Simulation summary

- molybdenum nitride (MoN) (P63/mmc), neutral V_Mo (site 2 of 2), 32-atom supercell, Mo-rich conditions: r²SCAN (remark: doubtful: it includes the strain energy of another functional's geometry) formation energy -0.26 eV